HSE run on (110)-oriented NiAgAl2 surface (space group P4/mmm), 10.2 Å thick film finished: work function = 4.70 eV
MS-B86bl run on (010)-oriented Ti2TaAl3 surface (space group Cmmm), 5.9 Å thick film finished: work function = 3.94 eV
HSE run on (110)-oriented HfTi4N5 surface (space group I4/mmm), 8.6 Å thick film finished: work function = 2.30 eV
GGA-PBEsol run on (100)-oriented Pd7SnGe2 surface (space group I4/mmm), 4.0 Å thick film finished: work function = 4.84 eV
BEEF-vdW run on Au5Ag6Ga, (001)-cut slab, ~12 Å thick ({110} of the parent tetragonal lattice), outermost Ag replaced by Li finished: work function = 4.06 eV
HSE run on (11-20)-oriented Hf3ZrBi2As2 surface (space group P3m1), 9.8 Å thick film finished: work function = 4.03 eV
HSE run on Au2InSn, (100)-cut slab, ~8 Å thick ({11-20} of the parent hexagonal lattice) finished: work function = 4.41 eV
r2SCAN+SOC run on (110)-oriented PdAuIn2 surface (space group P4/mmm), 7.0 Å thick film finished: work function = 4.52 eV
DFT-LDA run on Ni2B (space group Pnma), (001) surface, 12.5 Å film finished: work function = 5.22 eV
rVV10 run on SnGeSb4Te8 (space group Pm), freestanding sheet, thickness of 2 layers (remark: doubtful) finished: work function = 5.26 eV
HSE run on (010)-oriented CuP4 surface (space group P21/c), 9.7 Å thick film finished: work function = 5.21 eV
SOGGA run on Sc6NiZn5 (space group Cmmm), (010) surface, 20.8 Å film finished: work function = 3.81 eV